Computed values

1. SrMgHg2In2 [No. 164]: hybrid DFT (HSE06) DOS within ~0.2 eV of E_F 0.390 states/eV per atom
2. NiCuAl [No. 74]: DFT (r2SCAN) theoretical electronic band gap 0.00 eV
3. monoclinic zirconium oxide [No. 14], [010]–[100] shear strain: +1.5%: DFT (PBEsol) strain energy per atom 1.068 meV/atom, shear stress τ 1.966 GPa
4. TaMn2In [No. 123], (100)-layered antiferromagnetic order: DFT (PBEsol) density 11.39 g/cm³, mean nearest-neighbour (NN) spacing 2.636 Å
5. Co2Sn3 [No. 12]: DFT (r2SCAN) DOS within ~0.4 eV of E_F 0.601 states/eV per atom, relative energy E_rel (reference: P63/mmc structure) 102.3 meV/atom
6. PtAg3 [I4/mmm]: EAM (force field) elastic stiffness c44 66.00 GPa, Poisson's ratio ν_H in the Hill approximation 0.360, polycrystalline longitudinal elastic wave velocity v_l 3.899 km/s, polycrystalline transverse sound velocity 1.823 km/s, Debye temperature from elastic constants 243.3 K
7. Na2TiN2 [P-3m1]: RPA@r2SCAN formation energy per atom -0.62 eV per atom
8. Sr2CoN2O8 [No. 12], under 4 GPa: DFT (PBEsol) net spin moment 0.08 Bohr magnetons per atom